Computed values

Crystal; Symmetry; Case; Method; Remark; Result
Sr2Sc2Bi2S; No. 139; -; DFT (PBEsol); -; "electronic DOS in a window of about ±0.2 eV centered on the Fermi energy 1.117 states/eV per atom; G_Hill 26.96 GPa; VRH Young's modulus 68.32 GPa; elastic stiffness c11 118.4 GPa; elastic stiffness c12 24.37 GPa; elastic stiffness c13 16.69 GPa"
CaLa2Te3; -; (10-10)-oriented slab, approximately 12 Å thick, {211} in cubic notation, with yttrium replacing the outermost lanthanum; hybrid DFT (HSE06); -; electronic DOS in a window of about ±0.2 eV centered on the Fermi energy 0.614 states/eV per atom
Mg3Pt2PdGa3; No. 189; (10-10) surface, 18.1 Å slab; HSEsol; doubtful; electronic DOS in a window of about ±0.2 eV centered on the Fermi energy 0.283 states/eV per atom
Nb5W4Mo; No. 123; (1 0 1) surface, 12.6 Å slab; r2SCAN+SOC; -; electronic DOS in a window of about ±0.2 eV centered on the Fermi energy 0.731 states/eV per atom